| formula | space group | case | functional | remark | result |
|---|---|---|---|---|---|
| GaMe3 adsorbed on bare Ge(111), with adatoms and rest atoms (2×2) | - | molecular adsorption, coverage 0.60 nm⁻² | RPBE-D3//r2SCAN+rVV10 | the same calculation in r2SCAN+rVV10 missed its lab check; at best metastable, as a reacted form is lower in r2SCAN+rVV10 | adsorption energy (negative if bound) -0.61 eV |
| bare amorphous HfO2 plus 10.0 HCl/nm² | - | recoil ejection of HCl from the surface, HCl given 0.4014 eV along the outward surface normal as one unit, without covalent bonds to the substrate, Cl 1.31 Å beneath the top atom, 1.19 nm² cell, T = 0 K, one MD run | r2SCAN molecular dynamics | may be off, as the trajectory didn't conserve energy well; a learned potential made the glass | kinetic energy of the HCl along the normal (at 355.3 fs) 0.09 eV; kinetic energy of the HCl along the normal (at 434.8 fs) 0.06 eV |
| 5-atom magnesium cluster on the bare (0001) face of β-Si3N4 | - | most stable structure located, not reacted with the substrate | rev-vdW-DF2 | the same calculation in r2SCAN+rVV10 missed its lab check; an atom lies within the surface; the intact adatom is only metastable; a cluster changed between flat and heaped in this method; the surface is metastable, as it has a lower form; the flat form isn't level | binding energy per atom against isolated adatoms (positive if bound) -0.05 eV; energy to detach one atom as an isolated adatom -0.60 eV |
| ZrO2 in space group Pca2₁ (No. 29) | - | (101)-oriented layer strained biaxially by -1%, whole-crystal polarization flip in which oxygen goes through the planes of metal atoms, by way of Pbcm | DFT-r2SCAN | the same calculation in r2SCAN+rVV10 missed its lab check; real films switch at far lower fields | intrinsic coercive field from the path's steepest slope (forward) 14.1 MV/cm; intrinsic coercive field from the path's steepest slope (backward) 14.1 MV/cm |
| amorphous oxide of In and Zn in the atomic ratio 1:1 | - | In atom (bonded to 5 O; 2.66 Å from the defect) at an O vacancy (charge +2; the missing O was bonded to 4 In; nearest metals In at 1.7 Å, In at 2.5 Å, In at 2.7 Å, In at 2.7 Å and Zn at 3.5 Å) | DFT-r2SCAN | such values missed their lab check, which had only other elements; a learned potential made the glass; the structure isn't a minimum in HSE06; the sign means little, as η is near 1 | quadrupole coupling C_Q of ¹¹⁵In -206 MHz; field-gradient asymmetry η 0.97 |
| wurtzite AlN | - | defect pair of titanium at the aluminum position and zirconium at the aluminum position, charge -1, spin 1/2, about Cs symmetry, nucleus: Zr with 5 N at 2.09 to 2.59 Å, part of the defect and with the most spin | PBEsol on HSE06 geometries | hardly checked against measurements for such a metal; the ground state is unsure; much of the isotropic part may be the PAW potential's error; the isotropic part is numerically unsure by about 3 MHz; the orbital term is left out, and may be large; the isotropic part lacks core polarization | isotropic ⁹¹Zr hyperfine coupling a 13.4 MHz |
| tetragonal molybdenum nitride Mo2N | I4_1/amd | free-standing [100] nanowire (d = 0.93 nm), 24 atoms per unit cell, composition Mo16N8 | DFT-r2SCAN | this method missed its lab check on elements' work functions | work function 3.68 eV |
| In-Ga-Zn oxide (amorphous, 3:1:2 metal atomic ratio) | - | O atom (bonded to 1 In and 2 Ga; 2.70 Å from the defect) at an O vacancy (charge 0; the missing O was bonded to 4 In; nearest metals In at 2.0 Å, In at 2.1 Å, In at 2.2 Å, In at 2.6 Å and Ga at 3.5 Å) | HSE06 on r2SCAN geometries | such values missed their lab check; a learned potential made the glass; includes a lasting rearrangement of the glass | quadrupole coupling C_Q of ¹⁷O 5.68 MHz |